Calculated properties

r2SCAN gives LaYNi in P21/m a bulk modulus B<sub>0</sub> of 38 GPa. r2SCAN gives CaMg<sub>2</sub>P<sub>2</sub> (calcium magnesium phosphide) in P-3m1 a bulk modulus B<sub>0</sub> of 61 GPa.